DFT results

## Sc3Ir2Pt (P4/mmm)
r2SCAN results
formation energy: -1.2 eV/atom

## TiMnCu4Al2 (No. 123)
r2SCAN results
formation energy: -0.3 eV/atom

## Mg5Cu4 (No. 12)
r2SCAN results
formation energy: 0.0 eV/atom

## LaPI (No. 12)
r2SCAN+rVV10 results
formation energy: -1.6 eV/atom